- Rb₂CN₂ (No. 12): r2SCAN electron effective mass along an axis tilted 4 degrees from [101] 0.53 m_e, electron effective mass along an axis tilted 3 degrees from [101̄] 0.65 m_e, electron mass parallel to the b-axis 0.66 m_e